Computed values

[HSE06] cubic Cu4 Mg1 Sc1 (space group F-43m): density of states within about 0.2 eV of the Fermi level = 0.421 states/eV per atom, shear modulus (Hill average) = 53.51 GPa, Young's modulus (Hill average) = 135.5 GPa, elastic constant C11 = 154.0 GPa, elastic constant C12 = 67.83 GPa, elastic constant C44 = 61.86 GPa
[PBEsol] rhombohedral Cr1 N1 Zr2 (space group R-3m): net magnetic moment = 0.42 μB/atom
[PBEsol] chalcopyrite CuBSe2 (space group I-42d), -4.5% equibiaxial strain in (100), other strain components zero: energy relative to the unstrained cell = 52.40 meV/atom, mean in-plane stress, positive in tension = -12.44 GPa
[r²SCAN] monoclinic Al2 Ga1 In1 P4 (space group Cm), -4.5% biaxial strain parallel to (001): lowest optical phonon at the zone centre (negative if imaginary) = 58.63 cm⁻¹, mean electronic relative permittivity = 8.354, long-wavelength refractive index (mean over directions) = 2.890
[PET-OMat-S (machine-learned potential)] A15 V3Sb (space group Pm-3n): formation energy = -0.20 eV/atom
[HISS] monoclinic Co1 Fe2 Ni3 (space group P2/m) (remark: doubtful: it relaxed to a cell whose proportions differ from the given one's by over 8%): density of states within about 0.2 eV of the Fermi level = 0.229 states/eV per atom, spin polarisation near the Fermi level = -17.83 %, largest spin moment on one atom = 3.511 μB
[r²SCAN] tetragonal Ba1 Cu1 Sn3 (space group I4mm), +0.5% biaxial strain parallel to (100): lattice constant c = 11.07 Å, density = 6.839 g/cm³, mean distance to the nearest neighbour = 2.868 Å, shortest distance from Ba to its first shell of neighbours = 3.635 Å, longest distance from Ba to its first shell of neighbours = 3.888 Å, strain normal to the (100) plane = -0.541 %
[LDA] cubic Ca1 Mg1 Tl2 (space group Fm-3m) (remark: doubtful: it includes the strain energy of another functional's geometry): formation energy = -0.38 eV/atom
[LDA] triclinic As1 F1 S3 Se2 (space group P1) (remark: doubtful: it includes the strain energy of another functional's geometry): energy of mixing from AsS5F and AsSe5F in the P1 structure = 12.96 meV/atom
[HSE06] tetragonal Lu1 Ni2 Si2 (space group I4/mmm), uniaxial strain ∥ [100]: +2%: theoretical band gap = 0.00 eV
[OFR2] LaCu2InO4 (space group P-3m1), -1.5% biaxial strain in the (0001) plane: energy relative to the unstrained cell = 3.339 meV/atom, mean in-plane stress, positive in tension = -2.438 GPa
[HSE06] hexagonal La1 Pd1 Sn1 (space group P-62m): volume = 23.9 Å³/atom
[PBEsol] tetragonal Co2 Fe1 Sb1 (space group I4/mmm), -0.5% biaxial strain parallel to (001): lowest optical phonon at the zone centre (negative if imaginary) = 138.2 cm⁻¹
[HISS] tetragonal As1 Cu1 Ga2 S2 (space group I-4m2): volume = 19.9 Å³/atom
[PBEsol] cubic cesium calcium bromide: lowest optical phonon at the zone centre (negative if imaginary) = 29.27 cm⁻¹
[PBEsol] monoclinic Nb3 Pd8 Ta1 (space group C2/m): bulk modulus = 225 GPa